Simulation summary

r2SCAN run on La₃Al₂Ge₄ [C2/m] finished: ρλ along the worst axis = 30.3 ×10⁻¹⁶ Ω m²